Simulation summary

At the r2SCAN meta-GGA level, tetragonal Ir3Si (I4/mcm) shows a ΔVZP/V_static of 0.29 % of volume, a mean atomic volume Vat (T = 300 K) of 13.82 Å^3/atom, a mass density at 300 K of 18.17 g/cc, a static-lattice bulk modulus of 323 GPa, an incompressibility at 0 K of 319 GPa and an incompressibility at 300 K of 313 GPa. Experimentally, it has a density of 18.52 g/cm³ (SeTl type).